First-principles data

Within r2SCAN+rVV10, MgBi2 in R-3m is found to have a net spin moment of 0.00 Bohr magnetons per atom.
Within r²SCAN, Ca2CuZnAl2Sb2O12 in P42/n (remark: the magnetic order is undecided) is found to have a net spin moment of 0.05 Bohr magnetons per atom.